{"formula": "C7H3CdNO4", "sg": "P21/c", "xc": "r2SCAN+rVV10", "elastic constant C44 [GPa]": 8.1, "elastic constant C55 [GPa]": 7.2, "elastic constant C66 [GPa]": 23.7, "elastic constant C15 [GPa]": -7.1, "elastic constant C25 [GPa]": -4.3, "elastic constant C35 [GPa]": -2.5}
{"formula": "Na5Al(PO4)2F2", "sg": "P-3", "xc": "r2SCAN", "elastic constant C15 [GPa]": -4.3}
{"formula": "InV2O6", "sg": "P-1", "xc": "r2SCAN+U", "elastic constant C44 [GPa]": 71.8, "elastic constant C55 [GPa]": 61.0, "elastic constant C66 [GPa]": 86.6, "elastic constant C14 [GPa]": -10.1, "elastic constant C15 [GPa]": -11.4, "elastic constant C16 [GPa]": -7.4}
{"formula": "In3Al5O12", "sg": "Ia-3d", "xc": "r2SCAN", "elastic constant C11 [GPa]": 300, "elastic constant C12 [GPa]": 126, "elastic constant C44 [GPa]": 101}
{"formula": "BaAl2(CO3)2(OH)4·3H2O", "sg": "P-1", "xc": "r2SCAN+rVV10", "elastic constant C45 [GPa]": -2.1, "elastic constant C46 [GPa]": 0.6, "elastic constant C56 [GPa]": -10.1}
{"formula": "SrHf4S8", "sg": "R-3m", "xc": "r2SCAN", "elastic constant C11 [GPa]": 132, "elastic constant C12 [GPa]": 29.2, "elastic constant C13 [GPa]": 18.7, "elastic constant C33 [GPa]": 49.6, "elastic constant C44 [GPa]": 19.2, "elastic constant C14 [GPa]": -7.3}
{"formula": "ScPSe3S", "sg": "P-1", "xc": "r2SCAN+rVV10", "elastic constant C11 [GPa]": 81.9, "elastic constant C12 [GPa]": 10.0, "elastic constant C13 [GPa]": 12.7, "elastic constant C22 [GPa]": 70.0, "elastic constant C23 [GPa]": 6.1, "elastic constant C33 [GPa]": 25.4}
{"formula": "C12H9ClMnN8", "sg": "P-1", "xc": "r2SCAN+rVV10", "elastic constant C11 [GPa]": 15.6, "elastic constant C12 [GPa]": 9.5, "elastic constant C13 [GPa]": 10.2, "elastic constant C22 [GPa]": 23.1, "elastic constant C23 [GPa]": 12.6, "elastic constant C33 [GPa]": 23.9}